BaY2O4 (space group Pnma) by r2SCAN, from the elastic constants -> polycrystalline longitudinal sound velocity 6.02 km/s, polycrystalline transverse sound velocity 3.32 km/s, Θ_D (elastic) 440 K
PrPdAl (space group P-62m) by linear response in PBEsol -> λ_e-ph 0.50
rhombohedral Sc2GeS (space group R-3m) by DFT (r2SCAN) -> formation energy per atom -1.53 eV per atom
orthorhombic Ta2ZrB4 (space group Immm) by DFT (r2SCAN) -> formation energy per atom -0.93 eV per atom
hexagonal CrBa3Se5 (space group P63/mcm) by r2SCAN+U -> formation energy per atom -1.74 eV per atom
cubic Co20V3B6 (space group Fm-3m) by r2SCAN, with independent particles -> film extinction coefficient at 365 nm 3.38, real part of the film's complex refractive index at 365 nm 2.50
tetragonal Rh2CsAs2 (space group I4/mmm) by r2SCAN+rVV10 -> volume per atom 23.4 Å3/atom
monoclinic Fe2Ba2LiN3 (space group C2/c) by r2SCAN, at 300 K with vibrations -> vibrationally corrected r²SCAN volume at 300 K 17.42 Å3/atom
Zr3O3N2 (space group Cmcm) by r2SCAN+rVV10 -> shear modulus 67 GPa, Young's modulus (Y) 179 GPa
cubic Fe4Cu3SmO12 (space group Im-3), gap: HSE06, wavelength: 365, period: 100, width: 30, height: 150 by Meep, on r2SCAN+U with the gap of HSE06 -> wire-grid polarizer extinction ratio at 365 nm 8.7 dB, transmittance of the wire-grid polariser at a wavelength of 365 nm 73 %
spinel Ga2ZnO4 (space group Fd-3m) by hybrid DFT (HSE06) -> calculated minimum vertical gap between the valence and conduction bands 4.60 eV, density 6.17 g cm⁻³, decomposition energy (negative if stable) -51 meV atom⁻¹; vs experimental value: density 6.1544 g/cm³
monoclinic In2ZnTeS3 (space group P2/m) by r2SCAN+rVV10 -> phononic thermal conductivity κ_ph parallel to the crystallographic a axis at 300 K from the BTE at the r2SCAN level 5.17 W/m-K, phonon thermal conductivity along b at 300 K from r²SCAN Boltzmann transport calculations 6.16 W/m-K, c-axis lattice thermal conductivity at 300 K from the Boltzmann transport equation with r2SCAN 1.56 W/m-K, r2SCAN BTE mean free path Λ_50 at 50% thermal conductivity accumulation at 300 K 69.9 nm, isotopically pure average lattice thermal conductivity at 300 K (r2SCAN, BTE) 4.21 W/m-K, four-phonon scattering rate of heat-carrying phonons normalized to their total rate at 300 K (Boltzmann equation, r2SCAN functional) 9.1 %